DFT results

tetragonal Cu3Co (I4/mmm, tetragonal) | DFT-PBEsol | magnetic moment per atom 0.35 Bohr magnetons per atom
orthorhombic Pt2CoFe (Pmm2, orthorhombic) | LDA (VWN) | magnetic moment per atom 1.30 Bohr magnetons per atom
MgNbFe2 (Fm-3m) | DFT (LDA) | magnetic moment per atom 0.13 Bohr magnetons per atom
monoclinic MnCrAsP (Pm, monoclinic), 1 + 1 superlattice | DFT-PBEsol | magnetic moment per atom 0.70 Bohr magnetons per atom
orthorhombic In2Al2CuNiCo2 (Pmm2, orthorhombic), 1 + 1 superlattice | AM05 | magnetic moment per atom 0.03 Bohr magnetons per atom
tetragonal Mn2Ca2SbAsH2 (P4mm, tetragonal), 1 + 1 superlattice | DFT-PBEsol (remark: not the ground state) | magnetic moment per atom 0.46 Bohr magnetons per atom
tetragonal RuFeV2Ta4 (P4/mmm, tetragonal), 2 + 2 superlattice | DFT-PBEsol | magnetic moment per atom 0.03 Bohr magnetons per atom
monoclinic HfTi2CrC2N2 (Cm, monoclinic), 4 + 4 superlattice | DFT-PBEsol | magnetic moment per atom 0.22 Bohr magnetons per atom
orthorhombic Pt6FeCr (Pmma, orthorhombic), 2 + 2 superlattice | DFT-PBEsol | magnetic moment per atom 0.90 Bohr magnetons per atom
rutile VO2 (P42/mnm) | LAK | magnetic moment per atom 0.33 Bohr magnetons per atom
orthorhombic Co3PdPt (Imm2, orthorhombic) | DFT-HSE06 | magnetic moment per atom 1.27 Bohr magnetons per atom
trigonal Ce2O3 (cerium(III) oxide) (P-3m1, trigonal) | DFT-r2SCAN | magnetic moment per atom 0.40 Bohr magnetons per atom
hexagonal Ni3Pt (P63/mmc, hexagonal) | TASK | magnetic moment per atom 0.74 Bohr magnetons per atom [measured: Ni0.75Pt0.25 (alloy): saturation moment per atom 0.44 μB]
Fe2Co2PtNi (P6mm), 1 + 1 superlattice | r²SCAN-L | magnetic moment per atom 1.61 Bohr magnetons per atom
hexagonal CoMnSi (P63/mmc, hexagonal) | DFT (LDA) | magnetic moment per atom 0.75 Bohr magnetons per atom
tetragonal BiSmO2Br2 (P4mm, tetragonal), 1 + 1 superlattice | HSE06+D3(BJ) | magnetic moment per atom 0.83 Bohr magnetons per atom